Calculated properties

Compound, System, Functional, Remark, Mean position of the minority-spin W d resonance in the conduction band with respect to the valence band top [eV], Bottom of the minority-spin W d level in the conduction band above the valence band edge [eV], Maximum energy of the minority-spin W d level within the conduction band above the VBM [eV], Electron occupancy of the spin-down (minority) W d level in the conduction band [%], Percentage of the minority-spin W d level in the conduction band residing on the W atom [%]
Zn2SnO4 (P4122) doped with W on 6.25% of the Sn sites (7.7×10²⁰ cm⁻³), "periodic neutral impurities, r2SCAN lattice of the undoped host, spin-orbit coupling neglected", TASK on r²SCAN geometries, "not checked against measurements; dopant states pin the Fermi level, so the carrier count is an estimate", 5.28, 4.97, 5.62, 0.0, 50